Q: What does r2SCAN give for W substituting for Lu in zircon-type LuVO4 (I41/amd) (16.7% W)?
A: The lattice parameter a is 6.943 Å, the c is 6.217 Å, the mean distance between the dopant and its 8 nearest neighbours is 2.109 Å and the atomic volume change ΔΩ/Ω0 is -2.045 %.

Task: estimate the r2SCAN result for Ta2RuAl3 (P63/mmc).
Answer: cell volume per atom 15.3 Å^3/atom

Q: What does PBEsol give for AuAsTe (C2/m)?
A: The lattice parameter a is 12.18 Å, the cell length b is 5.901 Å, the c is 4.087 Å, the density ρ is 9.320 g/cm^3, the mean distance to the closest neighbouring atom is 2.570 Å and the cell angle beta (conventional cell) is 104.2 degrees.

Q: What does PBEsol give for CoAuSn4 (P4/mmm)?
A: The E_f is -0.13 eV/atom.